DFT-HSE06 run on monoclinic hafnia, vacancy–strontium defect pair (VO–SrHf), 3-fold Hf-coordinated O site, mean distance 2.08 Å, total magnetic moment 1 μB for q = -1 and 0 μB for q = -2 (remark: the host also self-traps holes; such energies were too low in their lab check) finished: vertical emission energy for radiative capture of a hole by the defect in charge state -2 = 3.94 eV